With r²SCAN+rVV10, we obtain for a-SiO2-B2O3-BaO-Y2O3 (molar ratio 79.6:7.2:9.9:3.3) (remark: a learned potential made the glass) a density ρ of 2.774 g/cm^3, a Young's modulus of 61.3 GPa, a mean number of nearest neighbours around a cation of 4.27, a mean nearest-neighbour bond distance of 1.836 Å and an energy of formation ΔE_f of -3.00 eV atom⁻¹.
With r²SCAN+rVV10, we obtain for a-Al2O3-SiO2-B2O3-CaO (molar ratio 30.2:36:13.7:20.1) (remark: a learned potential made the glass) a density ρ of 2.629 g/cm^3, a Young's modulus of 82.3 GPa, a mean number of nearest neighbours around a cation of 4.29, a mean nearest-neighbour bond distance of 1.828 Å and an energy of formation ΔE_f of -3.05 eV atom⁻¹.